First-principles data

- pristine rhodium (111) substrate, N atom (bonded to 2 C and Zr, and to Rh of the surface; one of 3 alike) of intact adsorbed ZrCp(NMe2)3, coverage 1.01 per nm²: r2SCAN on r2SCAN+rVV10 geometries Bader charge of N (ground state) -1.17 e, Bader charge of N (with the core hole, counting its charge) -1.18 e, adsorbate's gain of Bader electrons with the core hole (which overstates the charge transfer) 0.69
- β-Si3N4, germanium-on-silicon substitution, charge -1, spin 1/2, about Cs symmetry, nucleus: Si with 4 N at 1.71 to 1.74 Å, 5.88 Å from the atom with the most spin, mean of 2 alike: HSE06 (remark: this charge is never the stable one; the isotropic part lacks core polarization) principal ²⁹Si hyperfine value (smallest in size) -13.4 MHz, principal ²⁹Si hyperfine value (middle in size) -13.4 MHz, principal ²⁹Si hyperfine value (largest in size) -15.6 MHz